Calculated properties

We ran PBE0-D3(BJ)//ωB97X-D3(BJ) on the production of CF3⁻ plus TaF4 by dissociative attachment of a free electron to vapor-phase Ta(CF3)F4 (remark: not checked against measurements) and found that its 0 K thermochemical threshold energy is 1.05 eV.
When the point defect Se_O in monoclinic HfO2 (#14) (Wyckoff position 4e, coordinated by 3 Hf and 1 O at an average distance of 2.19 Å) is calculated with HSE06 (remark: a further charge may be stable; a charge may not be stable), the minimum stable charge state is -2 e.
We ran HSE06 on Sc-doped wurtzite GaN with Sc on 25% of cation sites, confined to alternate (0001) planes (no external stress, supercell composition Ga36Sc12N48) (remark: not checked against measurements) and found that its stiffened longitudinal acoustic velocity along c is 7.59 km s⁻¹.
We ran RPBE on r2SCAN geometries on Ag substituting for Ru at the unstable stacking fault for 1/3[-12-10] slip on (10-10) in Ru (#194) (remark: not checked against measurements; the reference site may not be converged) and found that its segregation energy at the site closest to the fault plane (negative = bound) is -0.562 eV.
We ran rev-vdW-DF2 on r2SCAN+rVV10 geometries on one HF molecule on free-standing pristine monolayer 1H-MoS2 (remark: r2SCAN+rVV10 missed its lab check on the few such cases measured) and found that its physisorption binding energy Eb (negative for a bound state) is -0.152 eV.
We ran r2SCAN+rVV10 on the reaction Co* + Cl* + HI(g) → CoI* + HCl(g) at a top Co atom (originally bonded to 5 Cl) on CoCl2(10-14) facet (in-plane supercell area: 1.49 nm2) (remark: not checked against measurements) and found that its reaction energy of the ligand uptake step is -0.15 eV.
When HBr adsorbed on W(110), with half a layer of O in threefold hollows (2×1) (coverage 0.88 per nm², reacted: split into Br (on W) and H (on W), 1 Br-H bond opened) is calculated with rev-vdW-DF2 (remark: not checked against measurements; other products may be lower), the ΔE_ads, reactive, from the gas phase (exothermic < 0) is -2.09 eV.
When a pair of neutral Ar and Cd atoms in vacuum (lowest state found, referenced to the free atoms) is calculated with scalar-relativistic PBE0 (remark: not checked against measurements), the interatomic potential at 2.2 Å is 2.067 eV, the interatomic potential at 2.4 Å is 1.160 eV, the interatomic potential at 2.6 Å is 0.658 eV, the interatomic potential at 2.8 Å is 0.372 eV, the interatomic potential at 3 Å is 0.207 eV and the interatomic potential at 3.25 Å is 0.095 eV.
We ran PBEsol on the close-packed B-type step (triangular microfacet) on the (111) surface of Ir (#225) (not reconstructed, height of one monolayer) (remark: not checked against measurements; not resolved from the numerical error) and found that its step interaction parameter A (E_int/L = A/w² for step length L and terrace width w) is 499 meV Å.
We ran r2SCAN+rVV10 on a freestanding ZrO2 membrane with (101) faces and 8 cation layers, derived from the polar oIII polymorph (Pca2_1) (polar axis: c, adsorbate: O as peroxide, atoms added per face per cell: 3, cell area: 37 Å²) (remark: not checked against measurements) and found that its average bond length of 3-fold coordinated O at the negative polar surface is 2.08 angstrom, its average net Bader charge of O with 3 cation neighbors at the P− surface is -1.28 e, its mean bond length of peroxide O bound to 1 cation (at the polarization's negative face) is 2.03 Å, its mean Bader charge of peroxide O bound to 1 cation (at the polarization's negative face) is -0.56 e, its mean bond length of peroxide O bound to 2 cations (at the polarization's negative face) is 2.21 Å and its mean Bader charge of peroxide O bound to 2 cations (at the polarization's negative face) is -0.66 e.
We ran PBEsol on perovskite-phase PbTiO3 (fully relaxed, space group P4mm, pseudocubic a ≤ b ≤ c, single-domain response at constant strain, 0 K) (remark: the same calculation in r2SCAN+rVV10 missed its lab check; functionals give different forms of the perovskite cell; the cell is polar, so this may be a frozen ferroelectric's response) and found that its static dielectric constant ε0 in the a direction is 81.5, its static dielectric tensor component εbb is 81.5 and its c-axis static dielectric constant is 22.5.
We ran HISS on As on Si's site next to interstitial C in diamond cubic Si (Fd-3m) (net spin 0 μB at charge +1 and 1 μB at charge 0, in a metastable form at charge 0) (remark: this method missed its lab check) and found that its ε(+/0) − Ev is 0.97 eV and its Ec − ε(+/0) is 0.45 eV.